When a Zn atom (bonded to 4 O; 3.69 Å from the defect) at interstitial H (charge -1; as a hydroxyl; nearest metals Ga at 2.4 Å, In at 2.7 Å, In at 2.8 Å, Zn at 3.0 Å and In at 3.0 Å) in a-In–Ga–Zn–O with cation ratio In:Ga:Zn = 1:1:2 is calculated with HSE06 on r2SCAN geometries (remark: such values missed their lab check; a learned potential made the glass; it may ionize in a larger cell; metals trap two of the electrons, and in HSE06 such forms are almost never as stable as charge +1; includes a lasting rearrangement of the glass), the C_Q(⁶⁷Zn) is 22.3 MHz. When a Ge atom (bonded to 1 B at 2.08 Å, 2 Si at 2.43 to 2.44 Å and 1 Ge at 2.45 Å; bonded to the added B; 2.0 Å into the Si0.5Ge0.5 from the interface) at a Si dangling bond (backed by two Si and one Ge, a centre of the Pb family) with B in place of the Si (charge 0; 1.2 Å into the Si0.5Ge0.5 from the interface) in a stack of SiO2 on strained Si0.5Ge0.5(001) lattice-matched in plane to Si is calculated with PBEsol ΔSCF on HSE06 geometries (remark: atoms' shifts narrowly missed their lab check; one small model of the interface; the alloy is an ordered stand-in), the Ge 2p core-level shift relative to the same atom in the defect-free structure is -0.09 eV, the ΔEB^initial(Ge 2p) vs. the same atom without the defect is -0.06 eV and the final-state contribution to the Ge 2p core-level shift relative to the same atom without the defect is -0.03 eV. We ran rev-vdW-DF2 on free-standing 2H-MoTe2 monolayer with an Cu interstitial inside the layer (remark: not checked against measurements) and found that its E^f[D^0] with fcc Cu as the Cu reservoir is 1.98 eV. We ran r2SCAN on r2SCAN+rVV10 geometries on a surface Hf atom (bonded to 6 O, and to N of the adsorbate; 1.6 Å below the adsorbate-free surface's top heavy atom) beside the adsorbed product of the step O-H* + SiMe2(NMe2)2 → O-SiMe2(NMe2)* + HNMe2 on hydroxylated monoclinic HfO2 (-111) facet with 2.3 terminal OH and 2.3 μ-OH groups per nm² (coverage 0.76 × 10¹⁴ cm⁻²) (remark: the product may have lower forms) and found that its initial-state Bader charge of Hf (no core hole) is 2.66 e and its Bader charge of Hf with the core hole (hole charge included) is 2.77 e.